compound; case; theory; remark; result
zinc blende InP; hydrogen in an interstitial position adjacent to carbon substituting for phosphorus, charge 0, C3v symmetry, atom: the defect's C, with 1 H and 3 In as neighbours; r²SCAN; -; "Einstein frequency along the stiffest axis (all other atoms fixed) 848 cm-1; Einstein wavenumber along the intermediate principal axis (all other atoms fixed) 549 cm-1; Einstein wavenumber along the softest principal axis (all other atoms fixed) 549 cm-1"
gas-phase reaction e + SiO(OH)2 → OH⁺ + SiO(OH) + 2e; -; ωB97M-V//ωB97X-D3(BJ); not checked against measurements; thermodynamic energy threshold E_thr at 0 K 18.38 eV
oxygen-deficient m-ZrO2, S.G. P21/c, 3.12% of the oxygen sublattice vacant without charge compensation; clamped to the polar phase's (001) plane at -2% biaxial strain, in its own lowest orientation, Zr32O62 cell; GGA-PBEsol; "not checked against measurements; the gap is narrow, which makes responses unsure"; "average low-frequency dielectric constant at constant strain 20.3; ε⊥ at constant strain (long axis ∥ film normal, twofold axis in the film plane) 16.9; one third of the trace of the optical dielectric tensor 6.15; smallest principal component of the clamped static dielectric tensor 16.7; median principal value of the static relative permittivity tensor, constant strain 21.5; largest principal static relative permittivity ε^S 22.7"
a-Ga-Zn-O (cation ratio Ga:Zn = 5:1); "O atom (of a hydroxyl; neighbours Ga at 1.96 Å (which has 5 O), Ga at 1.98 Å (5 O); H at 0.969 Å; 0.97 Å from the defect) at interstitial H (charge -1; as a hydroxyl; nearest metals Ga at 2.3 Å, Ga at 2.4 Å, Ga at 2.4 Å, Ga at 2.9 Å and Ga at 3.0 Å)"; r²SCAN; "such values missed their lab check; a learned potential made the glass; metals trap two of the electrons, and in HSE06 such forms are almost never as stable as charge +1; the sign means little, as η is near 1"; "¹⁷O NMR quadrupolar coupling parameter C_Q 6.41 MHz; quadrupolar asymmetry 0.94"
gaseous SiMeCl; name: chloro(methyl)silicon; r²SCAN-D4//ωB97X-D3(BJ); this method's mean absolute error is over its lab check's limit; adiabatic electron affinity (AEA) 1.02 eV
amorphous In-Ga-Zn oxide (In:Ga:Zn = 1:1:4); "O atom (bonded to 1 In, 1 Ga and 2 Zn; 3.11 Å from the defect) at an O vacancy holding one H (charge -1; as H on metal; the missing O was bonded to 1 In, 1 Ga and 1 Zn; nearest metals Ga at 2.0 Å, In at 2.1 Å, Zn at 2.4 Å, In at 3.2 Å and Zn at 3.5 Å)"; HSE06 on r²SCAN geometries; "such values missed their lab check; a learned potential made the glass; it may ionize in a larger cell; metals trap two of the electrons, and in HSE06 such forms are almost never as stable as charge +1"; ¹⁷O NMR quadrupolar coupling parameter C_Q 4.83 MHz
trifluoroacetylacetone (enol) adsorbed on bare NiSi(010), in the setting Pnma, whose b is the shortest axis; coverage 0.89 per nm², intact; rev-vdW-DF2; "not checked against measurements; may include a relaxation of the slab itself; the thin slab distorts; the surface is metastable, as it has a lower form"; adsorbate binding energy Eb (more negative = stronger binding) -2.44 eV
alpha-Al2O3; missing oxygen atom adjacent to carbon substituting for oxygen, in its lowest form at each charge; r²SCAN; "the supercell may bias an open shell's anisotropy; not checked against measurements"; "gradient of formation energy against tensile biaxial strain, (001) plane, charge +1, p-type limit (EF at VBM) -173 meV/%; lowest slope of formation energy vs. tensile strain among defect orientations, uniaxial stress along [100], charge +1, Fermi level at the valence band maximum -97 meV/%; maximum strain derivative of the defect formation energy over orientations, uniaxial tension along [100], charge state +1, Fermi level at the VBM -29 meV/%"
Cl2 adsorbed on hydroxylated bixbyite Y2O3(111), with 3.1 bridging OH per nm²; coverage 0.52 per nm², intact; r²SCAN+rVV10; partly dissociated, with a bond stretched by over 18%; "shortest bond from adsorbate Cl to surface O 1.88 Å; d_min(H···Cl) for O-H···Cl hydrogen bonds donated by the surface 2.41 Å; largest change in Cl-Cl bond length on adsorption 0.417 Å"
bare (110) face of tungsten; "reaction [S]* + Hf(NMe2)4 → NMe2* + [S]Hf(NMe2)3* (Hf(NMe2)4 = tetrakis(dimethylamido)hafnium) at a full inhibitor layer of butanethiol (bound by BuSH → C4H9* + S* + ½ H2; 2.7 per nm²), 1.48 nm² cell, gas at 10 Pa"; transition-state theory on r²SCAN+rVV10; "not checked against measurements; from a constrained structure, not a true saddle; the product can fall back, so it assumes a further step that takes 1 s; the separated products may be too high; with estimated vibrations"; "log10 of the site-normalized net reaction rate in s⁻¹ at 150 °C, with competing channels neglected -18.3; log10 of the site-normalized net reaction rate in s⁻¹ at 250 °C, with competing channels neglected -18.6; log10 of the site-normalized net reaction rate in s⁻¹ at 350 °C, with competing channels neglected -18.7"
HfO2-covered Si(001); "added P atom (bonded to 3 Si at 2.29 to 2.35 Å; 0.5 Å into the Si from the interface) at a Si dangling bond (backed by three Si) with P in place of the Si (charge 0; 0.5 Å into the Si from the interface) in a stack"; HSE06 ΔSCF; "atoms' shifts narrowly missed their lab check; one small model of the interface"; P 2p3/2 binding energy relative to the Si valence band maximum, calibrated to one experimental peak 128.33 eV
isolated neutral N–Ar diatomic system; lowest electronic state found, relative to the separate atoms; scalar-relativistic Hartree-Fock; not checked against measurements; "pair potential V(r) at r = 2.4 Å 0.608 eV; pair potential V(r) at r = 2.6 Å 0.311 eV; pair potential V(r) at r = 2.8 Å 0.157 eV; pair potential V(r) at r = 3 Å 0.078 eV"